DFT results

compound  symmetry  case  theory  remark  result
hexagonal Rh$_{6}$SrSbAs$_{3}$  P$\bar{6}$m2, #187  neutral vacancy on the rhodium sublattice (V$_{\mathrm{Rh}}$) (11-fold site), pure-element reservoirs, 33-atom supercell  hybrid DFT (HSE06)  doubtful: it includes the strain energy of another functional's geometry  E$_{form}$ 1.4 eV
Cu2HgSiS4  Pmn21  Pb substituting for Hg, 1 in 4  PBE0  -  theoretical largest eigenvalue gap in the neighborhood of the Fermi level 2.490 eV; theoretical energy gap between occupied and unoccupied states 2.490 eV
orthorhombic NiNaO$_{2}$(100) surface  Pmmn, #59  t$_{film}$ = 7.0 Å  DFT (r2SCAN)  -  average DOS within approximately ±0.2 eV of the Fermi level 0.274 states/eV per atom; spin polarisation in the vicinity of the Fermi level -64.74 %; largest atomic spin magnetic moment 1.516 μ_B
monoclinic Ta$_{4}$CS$_{5}$(100) surface  C2/m, #12  t$_{film}$ = 7.3 Å  DFT-PBEsol  -  γ$_{surf}$ 0.3 J/m²
Pb2STe  C2/m  (001) surface, 14.3 Å film  r2SCAN+rVV10  -  ionisation energy 4.2 eV
rhombohedral CuPt$_{2}$Co  R$\bar{3}$m, #166  -  PET-OMat-S (machine-learned potential)  -  lowest zone-centre optic mode frequency (negative when imaginary) 54.56 1/cm
rhombohedral ordered GaP$_{0.625}$Sb$_{0.375}$  R3, #146  neutral phosphorus self-interstitial (P$_{\mathrm{i}}$), pure-element reservoirs, 32-atom supercell  DFT (r2SCAN)  -  E$_{form}$ 2.3 eV
Zr2Zn3Al3  Pmmm  Ti substituting for Zr, 1 in 8  DFT-PBEsol  -  ΔE$_{sub}$ 0.5 eV
monoclinic BiTl$_{5}$Te$_{4}$(100) surface  C2/m, #12  t$_{film}$ = 9.6 Å  hybrid DFT (HSE06)  -  average nearest-neighbor distance ⟨d$_{NN}$⟩ 3.221 Å; slab thickness between the outermost nuclei 7.842 Å; minimum atomic pair distance r$_{min}$ 3.170 Å
monoclinic In$_{2}$ZnPd$_{8}$  C2/m, #12  -  DFT (r2SCAN)  -  average volume per atom 16 A^3/atom
monoclinic Pb$_{11}$SnCu$_{2}$Ni$_{6}$  Pm, #6  -  DFT (LDA)  doubtful: it includes the strain energy of another functional's geometry  formation energy 0.2 eV atom⁻¹
Mg2AgGaSe4  I-42m  (100) surface, 14.9 Å film  hybrid DFT (HSE06)  -  electron affinity 4.7 eV
trigonal TaHf$_{2}$S$_{4}$Se$_{2}$  P$\bar{3}$m1, #164  sulfur-site antimony (Sb$_{\mathrm{S}}$) (site 2 of 2), site fraction 1/16  r2SCAN+D3(BJ)  -  average DOS within approximately ±0.4 eV of the Fermi level 0.273 states/eV per atom
RbInS2  R-3m  -  hybrid DFT (HSE06)  -  theoretical band gap 2.8 eV
tetragonal Bi$_{3}$Sr$_{4}$Ba$_{2}$O$_{2}$(101) surface  I4/mmm, #139  t$_{film}$ = 9.9 Å  TM  -  average DOS within approximately ±0.2 eV of the Fermi level 0.703 states/eV per atom
tetragonal Ni$_{2}$Co$_{5}$Mn$_{3}$(110) surface  P4/mmm, #123  t$_{film}$ = 5.2 Å  DFT (r2SCAN)  not the ground state  average DOS within approximately ±0.2 eV of the Fermi level 0.620 states/eV per atom; spin polarisation in the vicinity of the Fermi level -52.65 %; largest atomic spin magnetic moment 4.058 μ_B
KSnBr3  Cmcm  -  DFT (r2SCAN)  -  hole effective mass m$_{h}$* harmonically averaged over directions 0.554 m_e
α-NiMoO4  C2/m  Ir substituting for Mo (site 2 of 2), 1 in 4  TASK  doubtful: the moment doesn't fit the electron count, so bands are partly filled on this k-mesh  total spin moment per cell 7.668 μ_B; largest atomic spin magnetic moment 1.676 μ_B
CuAgCaSi$_{2}$  -  thin (100)-oriented layer, t ≈ 8 Å, outermost Ag atoms replaced with Pd  DFT-PBEsol  -  average DOS within approximately ±0.2 eV of the Fermi level 0.511 states/eV per atom
Sc2S3  Fddd  Ga substituting for Sc (site 2 of 2), 1 in 16  hybrid DFT (HSE06)  -  lattice constant a 7.386 Å; cell parameter along the b axis 10.40 Å; c-axis lattice parameter 22.07 Å; average distance from the dopant site to its 6 nearest neighbors 2.515 Å; atomic volume change ΔΩ/Ω$_{0}$ -0.595 %
rhombohedral W$_{6}$Ti  R$\bar{3}$m, #166  titanium-site scandium (Sc$_{\mathrm{Ti}}$), site fraction 1/4  optB88-vdW  doubtful: it includes the strain energy of another functional's geometry  ΔE$_{sub}$ 1.0 eV
monoclinic Mg$_{12}$B$_{23}$C  C2/m, #12  closely spaced dopants  hybrid DFT (HSE06)  -  average DOS within approximately ±0.4 eV of the Fermi level 0.168 states/eV per atom
trigonal ScMgSe$_{2}$  P$\bar{3}$m1, #164  selenium-site nitrogen (N$_{\mathrm{Se}}$) (next to 3 Mg and 3 Sc), site fraction 1/18  DFT (r2SCAN)  -  ΔE$_{sub}$ 0.7 eV
monoclinic MoTa$_{2}$(100) surface  C2/m, #12  t$_{film}$ = 8.0 Å  HSEsol  -  WF 4.0 eV